Calculated properties

Compound & Case & Theory & Remark & Adsorbate binding energy (negative = attractive) [eV] & E_ads − E_ads(clean surface), positive if weaker [eV] \\
\hline
Si₂H₆ on tetragonal WSi₂(112), Si-terminated, precovered with CO (9.6 nm⁻²) & A = 1.24 nm² & RPBE//rev-vdW-DF2 & the same calculation in rev-vdW-DF2 missed its lab check on clean surfaces; the surface itself rearranges; the layer rearranges into a lower form than its reference; an adsorbed state may be short-lived; the layer has a lower arrangement that the search missed; the search may have missed a lower arrangement of the layer; may include a further rebuilding of the surface; the layer is metastable & 0.55 & 0.34 \\